DFT results

cubic Pb₂K₂O₃ (I2₁3) | PBEsol | one-third of the trace of the high-frequency dielectric tensor: 5.280 | long-wavelength index of refraction (isotropic average): 2.298 | refractive index difference n_e − n_o: 0.000
orthorhombic CuCsSe (Cmcm) | PBEsol+U | one-third of the trace of the high-frequency dielectric tensor: 3.990 | long-wavelength index of refraction (isotropic average): 1.997
monoclinic Cu₂AgFrTe₂ (C2/m) | r2SCAN | one-third of the trace of the high-frequency dielectric tensor: 5.210 | long-wavelength index of refraction (isotropic average): 2.283
orthorhombic GaMg₂PN₄ (Pmn2₁) | LDA | one-third of the trace of the high-frequency dielectric tensor: 4.626 | long-wavelength index of refraction (isotropic average): 2.151
monoclinic GaInZnTe₂Se₂ (C2) | PBEsol (remark: doubtful) | one-third of the trace of the high-frequency dielectric tensor: 9.939 | long-wavelength index of refraction (isotropic average): 3.153
triclinic GaAgBr₂I₂ (P1) | r2SCAN | one-third of the trace of the high-frequency dielectric tensor: 3.591 | long-wavelength index of refraction (isotropic average): 1.895
triclinic SnAlAgTeS₃ (P1) | r2SCAN | one-third of the trace of the high-frequency dielectric tensor: 6.541 | long-wavelength index of refraction (isotropic average): 2.558
monoclinic ZrMgNa₂Se₄ (P2/m), under biaxial strain of -0.5% in the (010) plane | PBEsol (remark: doubtful) | one-third of the trace of the high-frequency dielectric tensor: 8.120 | long-wavelength index of refraction (isotropic average): 2.849
triclinic In₂Au₂Te₃Se (P1) | PBEsol (remark: doubtful) | one-third of the trace of the high-frequency dielectric tensor: 16.10 | long-wavelength index of refraction (isotropic average): 4.013
RbLiCdO2 (C2/m), +3% biaxial strain in the (001) plane | r2SCAN+D3(BJ)-ATM | one-third of the trace of the high-frequency dielectric tensor: 3.565 | long-wavelength index of refraction (isotropic average): 1.888
monoclinic Al₃In₄P₆As (Cm) | r2SCAN+D3(BJ)-ATM | one-third of the trace of the high-frequency dielectric tensor: 8.713 | long-wavelength index of refraction (isotropic average): 2.952
trigonal GaRbGeCl₆ (P312) | r2SCAN | one-third of the trace of the high-frequency dielectric tensor: 2.984 | long-wavelength index of refraction (isotropic average): 1.727
orthorhombic InRbBr₃ (Imm2) | PBEsol | one-third of the trace of the high-frequency dielectric tensor: 3.128 | long-wavelength index of refraction (isotropic average): 1.769
monoclinic Pd₂Rb₄SeS₃ (Cm) | r2SCAN | one-third of the trace of the high-frequency dielectric tensor: 5.238 | long-wavelength index of refraction (isotropic average): 2.289
tetragonal AlAuSe₂ (I4̄2d) | r2SCAN (remark: doubtful) | one-third of the trace of the high-frequency dielectric tensor: 8.403 | long-wavelength index of refraction (isotropic average): 2.899
monoclinic SnTiLi₄N₄ (C2/m) | PBEsol | one-third of the trace of the high-frequency dielectric tensor: 8.589 | long-wavelength index of refraction (isotropic average): 2.931
tetragonal Al₂Te₄Se (I4/m) | PBEsol (remark: doubtful) | one-third of the trace of the high-frequency dielectric tensor: 15.28 | long-wavelength index of refraction (isotropic average): 3.909
tetragonal SnCs₂Br₄I₂ (I4/mmm) | r2SCAN (remark: doubtful) | one-third of the trace of the high-frequency dielectric tensor: 3.482 | long-wavelength index of refraction (isotropic average): 1.866
MgCdZn2Se2S2 (C2) | PBEsol | one-third of the trace of the high-frequency dielectric tensor: 6.140 | long-wavelength index of refraction (isotropic average): 2.478
Li2CdGeSe4 (I-42m) | PBEsol (remark: doubtful) | one-third of the trace of the high-frequency dielectric tensor: 8.374 | long-wavelength index of refraction (isotropic average): 2.894
tetragonal Ag₃NaCl₃Br (P4/mmm) | AM05 | one-third of the trace of the high-frequency dielectric tensor: 4.732 | long-wavelength index of refraction (isotropic average): 2.175
monoclinic Au₂AgRbSe₂ (C2/m) | HLE16 | one-third of the trace of the high-frequency dielectric tensor: 3.890 | long-wavelength index of refraction (isotropic average): 1.972
monoclinic LuSr₂SbO₆ (C2/m) | r2SCAN+D3(BJ)-ATM | one-third of the trace of the high-frequency dielectric tensor: 3.765 | long-wavelength index of refraction (isotropic average): 1.940
Sr2TlInCl2Br4 (Pm) | PBEsol | one-third of the trace of the high-frequency dielectric tensor: 3.832 | long-wavelength index of refraction (isotropic average): 1.958